Al3BSb2As2 (Amm2) by DFT (LDA) => highest zone-centre vibration of the computed cell 550.6 cm⁻¹, energy of mixing from Al3BSb4 and Al3BAs4 in the Amm2 structure 39.67 meV/atom
Si5C3 (I-42m) by SCAN+rVV10 => calculated band gap 0.39 eV
Mg3AsCl3 (Pm-3m) by HSEsol => calculated band gap 3.02 eV
TaNb3Ga4 (Cm) by DFT-r2SCAN => formation energy -0.38 eV/atom
GaMn (Cmcm) by HISS (remark: without LO-TO splitting) => highest zone-center phonon frequency 222 cm-1
Sn2NaRbCl6 (R3) by DFT-r2SCAN => hole mass (harmonic mean over directions) 1.174 m_e
B33 NiTi (Cmcm), -1.5% biaxial strain in the (001) plane by DFT (LDA) => lowest optical phonon at the zone centre (negative if imaginary) 158.7 cm⁻¹
tetragonal SiS2 by PBEsol on HSE06 bands + spin-orbit coupling => electron mobility at 300 K (mean over directions) 130.9 cm²/(V s), electron mobility at 300 K (in the basal plane) 119.1 cm²/(V s), electron mobility at 300 K (along c) 154.6 cm²/(V s), hole mobility at 300 K (mean over directions) 23.54 cm²/(V s), hole mobility at 300 K (in the basal plane) 23.69 cm²/(V s), hole mobility at 300 K (along c) 23.25 cm²/(V s)